First-principles data

## AgPbBi in No. 12
HSE06 hybrid DFT results
remark: doubtful: the cells may differ in a second way, such as a distortion that only some of them made, so their differences needn't come from the stated change
density of states within about 0.2 eV of the Fermi energy: 0.287 states/eV per atom

## B20 nickel monosilicide in No. 198
LAK results
density of states within about 0.2 eV of the Fermi energy: 0.313 states/eV per atom

## TiPd<sub>4</sub> in No. 87
LAK results
density of states within about 0.2 eV of the Fermi energy: 0.908 states/eV per atom

## Ni<sub>2</sub>CuAl in No. 139, -0.5% biaxial strain in the (001) plane
DFT-LDA results
density of states within about 0.2 eV of the Fermi energy: 0.325 states/eV per atom
mean Fermi velocity ⟨v<sub>F</sub>⟩: 6.761 10⁵ m/s
total energy per atom referenced to zero strain: 0.331 meV atom⁻¹
mean in-plane stress σ<sub>∥</sub> (positive = tensile): -0.748 GPa

## tricopper silicide (Cu<sub>3</sub>Si) in No. 221, on the lattice of Cu3Ge
mBEEF results
density of states within about 0.2 eV of the Fermi energy: 0.297 states/eV per atom
mean Fermi velocity ⟨v<sub>F</sub>⟩: 9.917 10⁵ m/s

## V<sub>4</sub>CP<sub>2</sub>N in No. 164
HSE06 hybrid DFT results
density of states within about 0.2 eV of the Fermi energy: 0.423 states/eV per atom

## Sc<sub>2</sub>AgIn in No. 225
r²SCAN+SOC results
density of states within about 0.2 eV of the Fermi energy: 0.739 states/eV per atom
mean Fermi velocity ⟨v<sub>F</sub>⟩: 2.781 10⁵ m/s

## Co<sub>2</sub>SnSi<sub>2</sub> in No. 164, on the lattice of Co2AlSi2
r2SCAN meta-GGA results
density of states within about 0.2 eV of the Fermi energy: 0.328 states/eV per atom

## Mo<sub>6</sub>PtAg in No. 200
LDA (VWN) results
density of states within about 0.2 eV of the Fermi energy: 0.877 states/eV per atom

## Y3PdZn2 in P4/mmm
mBEEF results
density of states within about 0.2 eV of the Fermi energy: 0.638 states/eV per atom

## Ti<sub>2</sub>In in No. 63, -2.25% biaxial strain in the (001) plane
DFT (PBEsol) results
density of states within about 0.2 eV of the Fermi energy: 0.970 states/eV per atom
total energy per atom referenced to zero strain: 15.24 meV atom⁻¹
mean in-plane stress σ<sub>∥</sub> (positive = tensile): -6.434 GPa

## Ba2CuZn in R3m, at 1.5 GPa
DFT (PBEsol) results
density of states within about 0.2 eV of the Fermi energy: 0.839 states/eV per atom
mean Fermi velocity ⟨v<sub>F</sub>⟩: 3.930 10⁵ m/s